Calculated properties

* SnBeCu₂Te₄ in Pc: HSE06 calculated E_g 0.7 eV
* AlZnAsSe in Pmn2₁: r2SCAN calculated direct gap E_g^dir 2.12 eV
* K7Al2Sb5 in P21/m: r2SCAN+rVV10 net magnetic moment μ 0.0 Bohr magnetons per atom
* BeCd₃Te₄ in P4̄3m: r2SCAN+rVV10 hydrogenic donor binding energy 17.3 meV, effective donor Bohr radius a_D 40.6 Å, ε_static (point-charge screening) 10.3
* Ba₂CoP₂O₈ in P2₁/c: r2SCAN+U O vacancy formation energy E_vac at the surface 4.58 eV
* Dy5Si2B8 in P4/mbm: r2SCAN (remark: 4f moments left out) net magnetic moment μ 0.0 Bohr magnetons per atom
* Sc₂YN₃ in P3̄m1: DD-RSH-CAM with spin-orbit coupling calculated E_g 0.9 eV
* calcite-type gallium borate: a search for surface states (r2SCAN) calculated intrusion of empty surface bands into the bulk gap 0.28 eV, calculated extent of occupied surface states into the band gap 0.73 eV, calculated part of the energy gap E_g taken up by surface states 1.01 eV
* PaRb₂F₇ in C2/c: an optimally tuned hybrid (PBE-based, with a spin-orbit correction) calculated difference between the minimum direct gap and the fundamental gap with the optimally tuned hybrid functional 0.00 eV
* (110)-oriented Ge₃Si surface in P4̄m2: r2SCAN+rVV10 surface energy γ 1.5 J/m^2
* ScFe6Ga6 in Immm: r2SCAN E_f -0.3 eV per atom
* ZrRh3Zn2 in P-3m1: r2SCAN crystal density 10.04 g/cm³, energy relative to the most stable decomposition products 8 meV atom⁻¹, E_coh per atom 4.89 eV per atom, N(E_F) 0.28 per eV per atom
* Mg4TeS3 in Pm-3m: TDDFT on the F centre (PBE0, in an embedded cluster) mean F-center absorption energy (TDDFT) 3.31 eV, TD-DFT energy of the lowest component of the F-centre absorption band 3.31 eV, energy splitting ΔE of the F center's optical absorption band in TDDFT 0.00 eV
* CaFe2O4-type strontium indate: r2SCAN+rVV10 crystal density 6.88 g/cm³, energy relative to the most stable decomposition products -80 meV atom⁻¹, E_coh per atom 4.98 eV per atom
* (112̄0)-oriented Co₆Fe surface in R3̄: r2SCAN E_vac − E_F 4.4 eV
* GaCr₃C₂ in P6₃/mmc: PBEsol V/N 10 Å3/atom
* ReY₃C₃ in Cmcm: r2SCAN+rVV10 V/N 17 Å3/atom
* (0001)-oriented Al₅Ba₃ surface in P6₃/mmc: r2SCAN E_vac − E_F 2.1 eV
* Sn₃ZrSr₂₄O₃₂ in Pm3̄m: r2SCANh V/N 17 Å3/atom
* Ga₂RuSc in P2₁/m: r2SCAN crystal density 7.24 g/cm³, energy relative to the most stable decomposition products 22 meV atom⁻¹, E_coh per atom 4.61 eV per atom, N(E_F) 0.42 per eV per atom
* BeHg₄Se₅ in I4̄: r2SCAN+rVV10 E_f -0.4 eV per atom
* (010)-oriented SnHgSe surface in Cmme: r2SCAN+rVV10 surface energy γ 0.4 J/m^2
* VHf₅Sb₂ in I4/mcm: r2SCAN average vacancy-set energy 1.14 eV
* TiHfN₂ in C2/m: r2SCAN K_0 268 GPa